Simulation summary

HSE06 hybrid DFT run on magnesium lead tin selenide MgPb2SnSe4 (space group C2/m) finished: lattice constant a = 14.05 Å, lattice constant b = 4.203 Å, lattice constant c = 7.332 Å, density = 6.808 g/cm³, mean distance to the nearest neighbour = 2.870 Å, β of the conventional cell = 100.3 °
r2SCAN meta-GGA run on intermetallic Pd2AuSn (space group Fm-3m) finished: lattice constant a = 6.465 Å, density = 12.99 g/cm³, mean distance to the nearest neighbour = 2.800 Å, mean distance from Au to its 8 nearest neighbours = 2.800 Å
r2SCAN meta-GGA run on intermetallic Zr4CuZnGa2 (space group R-3m) finished: lattice constant a = 4.694 Å, lattice constant c = 23.02 Å, density = 7.184 g/cm³, mean distance to the nearest neighbour = 2.854 Å, mean distance from Zr to its 8 nearest neighbours = 2.875 Å